crystal & space group & system & theory & typical distance from Ag to the nearest Ag [Å] & typical distance from Ag to the nearest Cu [Å] & typical distance from Ag to the nearest Al [Å] & typical distance from Cu to the nearest Cu [Å] & typical distance from Cu to the nearest Al [Å] & typical distance from Al to the nearest Al [Å] \\
\hline
CuAl$_2$ (copper dialuminide) & I4/mcm & random distribution of Ag on the Al sublattice, 11.9 defects per 100 lattice sites, i.e. 18% of the Al sublattice & DFT-PBEsol & 2.93 & 2.67 & 2.66 & 2.36 & 2.52 & 2.74 \\